Simulation summary

Task: estimate the r2SCAN result for ZrTi5Ga3 [P63/mcm].
Answer: resistivity times mean free path along worst axis 41.2 ×10⁻¹⁶ Ω m²

Task: estimate the r2SCAN result for Zr7Ir3 [P63mc].
Answer: resistivity times mean free path along worst axis 29.5 ×10⁻¹⁶ Ω m²

Q: What does r2SCAN give for Sc2Ni3Pd3 [Pmmm]?
A: The resistivity times mean free path along worst axis is 13.4 ×10⁻¹⁶ Ω m² and the spin polarisation of current is 10 %.

Q: What does r2SCAN+U give for Ba4LuMn3O12 [R-3m]?
A: The resistivity times mean free path along worst axis is 206 ×10⁻¹⁶ Ω m² and the spin polarisation of current is 97 %.

Q: What does r2SCAN give for La2Au4InGa3 [P-4m2]?
A: The resistivity times mean free path along worst axis is 18.1 ×10⁻¹⁶ Ω m².

Q: What does r2SCAN give for Sc3IrGa5 [Amm2]?
A: The resistivity times mean free path along worst axis is 54.2 ×10⁻¹⁶ Ω m².

Q: What does r2SCAN give for CaMg3Zn [P21/m]?
A: The resistivity times mean free path along worst axis is 20.2 ×10⁻¹⁶ Ω m².

Q: What does r2SCAN give for Sc2ZrPd4Ge4 [Immm]?
A: The resistivity times mean free path along worst axis is 24.8 ×10⁻¹⁶ Ω m².

Task: estimate the r2SCAN result for Hf3MoB4 [Pm].
Answer: resistivity times mean free path along worst axis 34.0 ×10⁻¹⁶ Ω m²

Task: estimate the r2SCAN result for Ti8InBi2 [C2/m].
Answer: resistivity times mean free path along worst axis 165 ×10⁻¹⁶ Ω m²

Q: What does r2SCAN give for Mg8NiRh2 [C2/m]?
A: The resistivity times mean free path along worst axis is 18.3 ×10⁻¹⁶ Ω m².

Q: What does r2SCAN give for Ti2Mn2Sn [Cmmm]?
A: The resistivity times mean free path along worst axis is 18.3 ×10⁻¹⁶ Ω m² and the spin polarisation of current is 21 %.